| Crystal | Space group | System | Method | Remark | Mean atomic volume [Å³/atom] |
|---|---|---|---|---|---|
| CuSnS<sub>3</sub> | R-3 | -1.5% [0001] uniaxial strain | r2SCAN+D3(BJ) | - | 20.5 |
| Rb<sub>2</sub>CuF<sub>5</sub> | P4/mmm | - | PBEsol | not the ground state; doubtful | 18.1 |
| CaRu<sub>2</sub>GeAs | I4mm | biaxially strained by +0.5% in the (100) plane | rVV10 | - | 19.0 |
| InGaOSe<sub>2</sub> | Cc | - | r2SCAN | doubtful: it relaxed to a cell whose proportions differ from the given one's by over 8% | 24.7 |